Simulation summary

[r²SCAN] AuAgBa₂As₂ (P6̄m2), neutral missing Ag atom, 24-site supercell, all Δμ = 0 relative to the elemental phases: defect formation energy = 0.61 eV
[PET-OMat-S (machine-learned potential)] AlIn₆As₅Sb₂ (P1), neutral interstitial Cu, 28-site supercell, all Δμ = 0 relative to the elemental phases: defect formation energy = 1.09 eV
[LDA] AlGaFe₂ (Fm3̄m): density of states within about 0.4 eV of the Fermi energy = 1.167 states/eV per atom, DOS spin polarization near EF = -50.44 %, largest local spin magnetic moment μ_spin = 0.650 Bohr magnetons
[r²SCAN] Sc₃Se (Cmcm), (001) facet, slab thickness = 12.7 Å: density of states within about 0.2 eV of the Fermi energy = 1.135 states/eV per atom
[r²SCAN] AlZn₂Pd₆La₃ (P3̄m1), (101̄0) facet, slab thickness = 4.9 Å: surface energy σ = 1.04 J/m^2
[PET-OMat-S (machine-learned potential)] ZnMgLi₂N₂ (R3m): enthalpy of formation = -0.51 eV/atom
[r²SCAN] Li3RhH4 (Cmcm), Ni substituting for Rh, 1 in 8: length of lattice vector a = 3.775 Å, cell length b = 8.846 Å, lattice constant c = 8.736 Å, ⟨d⟩ from the doped site to its 4 NNs = 1.512 Å, relative variation of the volume per atom = -0.427 %
[SG4] Al₅Ni₂La (Immm), (010) facet, slab thickness = 17.5 Å (remark: doubtful: it includes the strain energy of another functional's geometry): surface energy σ = 1.79 J/m^2
[r2SCAN+SOC] PtCaGeSi₂ (I4mm): V/N = 18.3 Å³ per atom
[HSE] Cu₄Ti₃Ge₂ (P6̄2m), (101̄0) facet, slab thickness = 15.9 Å: work function Φ = 3.60 eV
[MEAM (force field)] Co₅Fe (Cmmm), (010) facet, slab thickness = 10.5 Å: surface energy σ = 2.35 J/m^2
[GGA-PBEsol] NiTa₃Zr₃Ge₂ (P6̄2m): density of states within about 0.4 eV of the Fermi energy = 0.619 states/eV per atom, enthalpy of mixing ΔH_mix from the P6̄2m end members Zr₆NiGe₂ and Ta₆NiGe₂ = 106.7 meV atom⁻¹